DFT results

GGA-PBE run on NdMg3 (P63/mmc, no. 194) finished: formation energy = -0.1 eV/atom
r²SCAN+U run on Cs3K2V3F11 (C2/m, no. 12) finished: formation energy = -3.0 eV/atom
r²SCAN run on NaRuP (P4/nmm, no. 129) finished: formation energy = -0.7 eV/atom
r²SCAN+rVV10 run on Cs2Tl3I5Br2 (Pmmm, no. 47) finished: formation energy = -1.0 eV/atom
r²SCAN+rVV10 run on NaAgS (Cmcm, no. 63) finished: formation energy = -0.7 eV/atom
GGA-PBE run on UAuSi (Pnma, no. 62) finished: formation energy = -0.3 eV/atom
HSE run on BaBi2Ta2O9 (I4/mmm, no. 139) finished: formation energy = -2.4 eV/atom
GGA-PBE run on CrPt5As (P4/mmm) finished: formation energy = -0.2 eV/atom
GGA-PBE run on BaTaO2N (Pmc21, no. 26) finished: formation energy = -2.4 eV/atom
r²SCAN run on Ni3PtH (Pm-3m, no. 221) finished: formation energy = 0.0 eV/atom
r²SCAN+U run on Cs3V7O16 (Cm) finished: formation energy = -2.5 eV/atom
r²SCAN run on LiIn2F7 (Cmme, no. 67) finished: formation energy = -2.9 eV/atom
r²SCAN+rVV10 run on half-Heusler LiMgSb finished: formation energy = -0.7 eV/atom
GGA-PBE run on Ba2LaMoO6 (Fm-3m, no. 225) finished: formation energy = -2.7 eV/atom
r²SCAN run on NaBa2NpO6 (Fm-3m, no. 225) finished: formation energy = -2.9 eV/atom
GGA-PBE run on Hg2CdSe2Cl2 (Ibam, no. 72), NM calculation finished: formation energy = -0.6 eV/atom
r²SCAN run on 3R-ZrCl2 finished: formation energy = -2.0 eV/atom [expt.: ZrCl2 (phase not stated): formation enthalpy -120 kcal/mol (single crystal, 298.15 K)]
r²SCAN run on MgInGaTe4 (R3m, no. 160) finished: formation energy = -0.6 eV/atom
r²SCAN run on LuCo3Cu2 (P6/mmm) finished: formation energy = -0.1 eV/atom
r²SCAN run on Ti2VMnOs4 (I4/mmm, no. 139) finished: formation energy = -0.5 eV/atom
r²SCAN+rVV10 run on Zn3MnTe4 (P-43m) finished: formation energy = -0.5 eV/atom
r²SCAN+rVV10 run on TlIrS2 (R-3m, no. 166) finished: formation energy = -0.5 eV/atom
r²SCAN run on Fe2MnSn (Cmcm, no. 63) finished: formation energy = 0.0 eV/atom
r²SCAN run on Hf2MnNi (Fm-3m, no. 225) finished: formation energy = -0.2 eV/atom